Calculated properties

## CsRbSnI2Br4 (space group I-4m2, #119)
revTPSS results
enthalpy of mixing ΔH_mix from the F-43m end members CsRbSnI6 and CsRbSnBr6: 6.091 meV/atom